the intermediate in the aqueous cleavage of the Ti-N bond of Ti(OOH)(OH)2-NHTi(OH)3 (a cluster model of titanium nitride in peroxide) by H3PO4, 3 further explicit waters, etchant at 1 mol/L, a path on which the metal first binds the new group; at this point: with the bond whole and a new group other than water on the metal
functional: ωB97M-V/SMD//B3LYP-D4
Wiberg index of the scissile Ti–N bond to the leaving group: 0.59
partial charge on the central Ti from IAO population analysis: 1.49 e
IAO-derived partial atomic charge on the N being displaced: -0.93 e